Calculated properties

DFT-r2SCAN run on kesterite-type Cu2ZnSnS4, As incorporated on the Zn sublattice (AsZn), 1 in 4 finished: substitution energy = 3.8 eV
r2SCAN+rVV10 run on RhTaO4 in P2/c, Mn substituting for Rh, 1 in 4 finished: substitution energy = -3.0 eV
mBEEF run on hexagonal V2MoB6 in P6/mmm, Ti incorporated on the vanadium sublattice (Ti_V), 1 in 6 (remark: doubtful: it includes the strain energy of another functional's geometry) finished: substitution energy = -1.1 eV
DFT-r2SCAN run on triclinic Ga2B2P3Sb in P1, Si incorporated on the P sublattice (SiP) (site 2 of 6), 1 in 12 (remark: doubtful) finished: substitution energy = 1.1 eV
SevenNet-0 (machine-learned potential) run on monoclinic Cd3Zn3S2Se4 in Cm, Al incorporated on the Zn sublattice (AlZn) (site 2 of 3), 1 in 9 finished: substitution energy = -0.6 eV
DFT-HSE06 run on PbB4O7 in Pmn21, Ga substituting for Pb, 1 in 4 finished: substitution energy = 1.4 eV
PET-MAD-S 1.6+D3(BJ) (machine-learned potential) run on tetragonal BeCu2SnTe4 in I-4, Bi incorporated on the Te sublattice (BiTe), 1 in 16 finished: substitution energy = 1.3 eV
DFT-r2SCAN run on rhombohedral HfNb2Cr2N5 in R3m, Fe incorporated on the Cr sublattice (FeCr) (site 1 of 2), 1 in 8 (remark: doubtful: the cells may differ in a second way, such as a distortion that only some of them made, so their differences needn't come from the stated change) finished: substitution energy = 0.8 eV
DFT-HSE06 run on rhombohedral Ba2LaRuO6 in R-3, N incorporated on the O sublattice (NO), 1 in 18 (remark: not the ground state; doubtful: it includes the strain energy of another functional's geometry) finished: substitution energy = 4.3 eV
DFT (LDA) run on tetragonal In2AlAs2Sb in I-4m2, Se incorporated on the As sublattice (SeAs), 1 in 10 (remark: doubtful: it includes the strain energy of another functional's geometry) finished: substitution energy = -0.1 eV
SevenNet-l3i5 (machine-learned potential) run on inverse Heusler Fe2CoSi in F-43m, Rh substituting for Co, 1 in 8 finished: substitution energy = 0.1 eV
SevenNet-l3i5+D3(BJ) (machine-learned potential) run on orthorhombic Ta3N5 in Cmcm, Ru incorporated on the Ta sublattice (RuTa) (site 2 of 2), 1 in 18 finished: substitution energy = 5.1 eV